Simulation summary

1. Ga₇AlSb₈ (space group F4̄3m): r²SCAN+rVV10 G-modulus 34 GPa, Young's modulus of elasticity 86 GPa
2. Ba₃Al₂Si₂ (space group Immm), (001) slab: DFT-r2SCAN (remark: on (001), next to Al, Ba and Si) r2SCAN energy of N₂ fragments coadsorbed on neighboring sites -2.36 eV
3. La₃Al₅O₁₂ garnet, Seᵢ: the study of a defect (r²SCAN, against HSE06's band edges) ΔEf of the defect at midgap under optimal growth conditions for its formation 5.41 eV, interstitial formation energy at mid-gap (elemental reference) 5.41 eV
4. NdZnSbO (space group P4/nmm): DFT-r2SCAN (remark: 4f moments left out) magnetic moment 0.0 Bohr magnetons per atom
5. Ag₁₂Zn₁₂In₁₁NbSe₃₆ (space group Cm): r²SCAN+rVV10 (remark: the magnetic order is undecided) largest atom-resolved magnetic moment 1.13 μ_B, magnetic polarization J 0.01 T, energy of the lowest non-ferromagnetic order relative to the ferromagnetic state 0.0 meV per magnetic atom
6. MnSnI₄ (space group C2/m): r²SCAN+U volume per atom 40 Å³/atom
7. FeCo₃Ge (space group Cmcm): DFT-r2SCAN mass density 8.85 g/cc, energy above the convex hull of competing phases 37 meV/atom, atomization energy per atom 4.67 eV/atom, Fermi-level density of states 0.52 per eV per atom
8. Y₂PI₂ (space group R3̄m): r²SCAN+D4 magnetic moment 0.0 Bohr magnetons per atom
9. Zr₃WN₆ (space group Cmc2₁): DD-r²SCANH with spin-orbit coupling lowest direct band-to-band transition energy minus band gap in DD-r2SCANH 0.33 eV
10. Y₇Mn₈TiTe₈O₄₈ (space group P1̄): r²SCAN+U (remark: the magnetic order is undecided) magnetic moment 0.5 Bohr magnetons per atom
11. Mg2CdO3 (space group Immm): DFT-HSE06 calculated minimum direct energy gap 4.20 eV, calculated electronic band gap Eg with SOC included 3.29 eV, mass density 5.42 g/cc, energy above the convex hull of competing phases 81 meV/atom
12. CsHoCdTe3 (space group Cmcm): G₀W₀@r²SCAN (remark: 4f levels left out) one-shot GW band gap 2.89 eV